DFT results

| Crystal | Symmetry | Method | Remark | Energy of formation [eV/atom] |
|---|---|---|---|---|
| CoNiB2 | Pmn2_1 | AM05 | doubtful: it includes the strain energy of another functional's geometry | -0.38 |